DFT results

Compound & System & Theory & Remark & Result \\
\hline
NH/Rh(100) & 1.16 nm² surface supercell & rev-vdW-DF2 & - & mean formation energy per adsorbate (0.9 per nm², against NH3(g) and H2(g)) -0.46 eV; mean formation energy per adsorbate (3.4 per nm², against NH3(g) and H2(g)) -0.44 eV; mean formation energy per adsorbate (5.2 per nm², against NH3(g) and H2(g)) -0.33 eV; mean formation energy per adsorbate (6.9 per nm², against NH3(g) and H2(g)) -0.27 eV \\
adlayer of atomic Ni on Ni/Si-terminated NiSi(010) (axes b < a < c) & 1.16 nm² surface supercell & RPBE//rev-vdW-DF2 & not checked against measurements; the surface itself rearranges; at best metastable in rev-vdW-DF2; lies above a mixture of thinner and denser layers in rev-vdW-DF2; may be far too high, as forms that rebuild the surface were set aside & mean formation energy per adsorbate (20.8 per nm², against Ni(s)) -0.02 eV \\
N,N'-dimethylacetamidinate (Me-amd) overlayer on the Al-terminated NiAl(100) surface & 1.0 nm² cell, Me-amd: N,N'-dimethylacetamidinate & rev-vdW-DF2 & not checked against measurements & mean formation energy per adsorbate (1.0 per nm², against CH4(g), NH3(g) and H2(g)) 1.60 eV; mean formation energy per adsorbate (2.0 per nm², against CH4(g), NH3(g) and H2(g)) 1.68 eV; mean formation energy per adsorbate (3.0 per nm², against CH4(g), NH3(g) and H2(g)) 1.88 eV; mean formation energy per adsorbate (4.0 per nm², against CH4(g), NH3(g) and H2(g)) 2.48 eV \\
EtCp/RuAl(110) (Al/Ru-terminated) & 1.01 nm² surface supercell & RPBE//rev-vdW-DF2 & not checked against measurements & mean formation energy per adsorbate (1.0 per nm², against CH4(g) and H2(g)) 7.65 eV; mean formation energy per adsorbate (2.0 per nm², against CH4(g) and H2(g)) 7.86 eV; mean formation energy per adsorbate (3.0 per nm², against CH4(g) and H2(g)) 8.30 eV; mean formation energy per adsorbate (3.9 per nm², against CH4(g) and H2(g)) 8.72 eV \\
EtCp/Ir(100) & 1.19 nm² surface supercell & r2SCAN+rVV10//rev-vdW-DF2 & not checked against measurements; a forced packing, past saturation & mean formation energy per adsorbate (4.2 per nm², against CH4(g) and H2(g)) 6.21 eV \\
an adlayer of Me-amd on Al-terminated Ni2Al3(10-11) & 1.21 nm² cell, Me-amd: N,N'-dimethylacetamidinate & r2SCAN+rVV10//rev-vdW-DF2 & not checked against measurements & mean formation energy per adsorbate (0.8 per nm², against CH4(g), NH3(g) and H2(g)) 2.29 eV; mean formation energy per adsorbate (1.7 per nm², against CH4(g), NH3(g) and H2(g)) 2.34 eV; mean formation energy per adsorbate (2.5 per nm², against CH4(g), NH3(g) and H2(g)) 2.43 eV; mean formation energy per adsorbate (3.3 per nm², against CH4(g), NH3(g) and H2(g)) 2.69 eV; mean formation energy per adsorbate (4.1 per nm², against CH4(g), NH3(g) and H2(g)) 3.27 eV \\